First-principles data

PBEsol predicts that neutral Cu on the Al site (Cu_Al) in La2Cu3Al (P6_3/mmc, #194) (periodic cell with 36 atoms) has a density of states within about 0.4 eV of the Fermi energy of 0.562 states/eV per atom.

LDA gives neutral interstitial Rh (Rh_i) in Ba5Rh2Au (Fmmm, #69) (periodic cell with 32 atoms) a density of states within about 0.4 eV of the Fermi energy of 0.638 states/eV per atom.

r2SCAN+D3(BJ) gives a substitutional As impurity at the Se site (As_Se) (site 4 of 4) in NbMoS2Se2 (Pm, #6) (substitution level 1/8) a density of states within about 0.4 eV of the Fermi energy of 0.376 states/eV per atom.

PBEsol gives a neutral Ti vacancy (next to 5 C and 1 N) in Ti2NbC2N (I4mm) (30-atom cell) a density of states within about 0.4 eV of the Fermi energy of 0.293 states/eV per atom.

r²SCAN gives a substitutional Au impurity at the Ir site (Au_Ir) (next to 4 In and 8 Ir) in ordered Ir3In0.5Al0.5 (P4/mmm, #123) (substitution level 1/24) a density of states within about 0.4 eV of the Fermi energy of 0.909 states/eV per atom.

PBEsol gives In3NSb2 (I-4m2, #119) a density of states within about 0.4 eV of the Fermi energy of 0.293 states/eV per atom.

HSE06 predicts that the neutral Rh vacancy (V_Rh) (4-fold site) in Ti2FeRh5B2 (P4/mbm, #127) (periodic cell with 40 atoms) has a density of states within about 0.4 eV of the Fermi energy of 0.290 states/eV per atom and a largest local spin magnetic moment μ_spin of 3.520 Bohr magnetons.

HSE12s gives Si substituting for Ge in Mn2Ge (P63/mmc) (1 in 12) a density of states within about 0.4 eV of the Fermi energy of 0.378 states/eV per atom, a spin polarization near the Fermi level of -45.63 %, a net magnetic moment of the simulation cell (spin only) of 83.11 Bohr magnetons and a largest local spin magnetic moment μ_spin of 3.722 Bohr magnetons.

LDA predicts that a substitutional Ga impurity at the Al site (Ga_Al) in UCoAl (P-62m, #189) (substitution level 1/9) has a density of states within about 0.4 eV of the Fermi energy of 1.692 states/eV per atom, a spin polarization near the Fermi level of 28.34 %, a net magnetic moment of the simulation cell (spin only) of 7.512 Bohr magnetons and a largest local spin magnetic moment μ_spin of 0.824 Bohr magnetons.

vdW-DF3-opt1 predicts that a substitutional Ga impurity at the Ge site (Ga_Ge) (next to 4 Au and 4 Hf) in ordered Hf0.5Zr0.5AuGe2 (P4mm, #99) (substitution level 1/16) has a density of states within about 0.4 eV of the Fermi energy of 0.442 states/eV per atom.

HLE17 predicts that Ni substituting for Ru in RuPd7 (Fm-3m) (1 in 4) has a density of states within about 0.4 eV of the Fermi energy of 1.640 states/eV per atom.

LDA predicts that a substitutional Co impurity at the Mg site (Co_Mg) in hexagonal MgB2 (substitution level 1/8) has a density of states within about 0.4 eV of the Fermi energy of 0.245 states/eV per atom.

r2SCAN+D3(BJ) predicts that Sc substituting for Y (next to 4 Au and 4 Ga) in Y3Au2Ga (P4/mmm) (1 in 12) has a density of states within about 0.4 eV of the Fermi energy of 0.552 states/eV per atom.

SG4 gives V substituting for Ag in L12 Pt3Ag (Pm-3m) (1 in 8) a density of states within about 0.4 eV of the Fermi energy of 0.901 states/eV per atom.

PBEsol gives a substitutional Pt impurity at the Ni site (Pt_Ni) in WNi3 (Pm-3n, #223) (4.17% Pt substitution) a density of states within about 0.4 eV of the Fermi energy of 0.399 states/eV per atom.

PBEsol gives the neutral In vacancy (V_In) (4-fold site) in Ba2ZnIn3Ga4 (P-4m2, #115) (periodic cell with 30 atoms) a density of states within about 0.4 eV of the Fermi energy of 0.373 states/eV per atom.